Computed values

1. In3GaAl2As6 (Pm): PBE+D3 (remark: doubtful: the gap is so narrow that the bands may be inverted) direction-averaged hole mass mh (harmonic mean) 0.068 m0
2. hexagonal ordered Hg₀.₅Zn₀.₅Se (P6₃mc): Stillinger-Weber (force field) single-crystal elastic constant C44 17.42 GPa, Hill-averaged Poisson ratio 0.331, longitudinal wave speed cL in a polycrystal 3.573 km/s, polycrystalline transverse sound velocity 1.798 km/s, ΘD (elastic) 204.5 K
3. tetragonal SnCd₂F₆(100) slab (I4/mmm), thickness t = 5.9 Å: optB88-vdW valence band maximum below the vacuum level 6.14 eV
4. tetragonal CSi₃ (P4̄m2): DFT (PBE) mean density of states in a window of roughly ±0.4 eV centred on EF 0.128 states/eV per atom
5. rutile GeO2 (P42/mnm), (100) surface, 11.1 Å film: DFT-LDA (remark: doubtful: it includes the strain energy of another functional's geometry) surface energy per unit area 1.41 J/m^2
6. wurtzite indium arsenide(101̄0) slab, thickness t = 7.6 Å: RPBE conduction band minimum below the vacuum level 3.81 eV; vs expt.: InAs (F-43m): electron affinity 4.9 eV (300 K)
7. rhombohedral ordered Sn₀.₂₅Si₀.₂₅Ge₀.₅ (R3m): DFT (PBEsol) heat of formation 0.08 eV atom⁻¹
8. Ag2NiSn (P4/nmm), (100) surface, 8.3 Å film: PET-OMat-S (machine-learned potential) surface energy per unit area 0.83 J/m^2
9. rhombohedral InAlO₃ (R3c): MACE-MPA-0 (machine-learned potential) cell volume per atom 10.6 Å³ per atom
10. rhombohedral ordered In₀.₅Ga₀.₅Se₀.₅Te₀.₅ (R3m): PBE+D3(BJ) cell volume per atom 29.2 Å³ per atom
11. orthorhombic Rb₄MoSe₂S₂ (Cmm2): DFT (PBEsol) maximum spin magnetic moment on a single atom 1.349 μB
12. zinc-blende tin carbide(110) slab, H-terminated 9.0 Å slab: HSE06@PBE valence band maximum below the vacuum level 4.97 eV
13. tetragonal TiTaRu₂ (P4/mmm), Zr substitutional on Ti, 1 out of 8: DFT (PBEsol) mean density of states in a window of roughly ±0.4 eV centred on EF 0.961 states/eV per atom
14. trigonal PtAuBiSn (P3m1): r2SCAN meta-GGA mean density of states in a window of roughly ±0.4 eV centred on EF 0.435 states/eV per atom
15. hexagonal CaNi₂Si (P6₃/mmc), Cu substitutional on Ni, 1 out of 16: DFT (PBEsol) mean density of states in a window of roughly ±0.4 eV centred on EF 0.532 states/eV per atom
16. diamond cubic Si (Fd-3m), (111) surface, 12.6 Å film, hydrogen-capped: r2SCAN meta-GGA conduction band minimum below the vacuum level 3.71 eV